{"compound": "bilayer of WSSe (Se-W-S from the bottom) on MoSSe (Se-Mo-S from the bottom) in AbA BaB stacking", "system": "stacking notation starts at the bottom, capitals mark anions, common in-plane lattice imposed on the layers", "method": "r2SCAN+rVV10", "remark": "not checked against measurements", "van der Waals gap (distance between facing atomic planes) [Å]": 3.188, "dipole potential step (upper vacuum relative to lower vacuum) [mV]": -1346.0, "in-plane rigid-layer mode frequency [1/cm]": 17.4, "rigid-layer breathing mode frequency [1/cm]": 30.8, "bottom-to-top interlayer electron transfer Δn [×10¹² cm⁻²]": -3.37}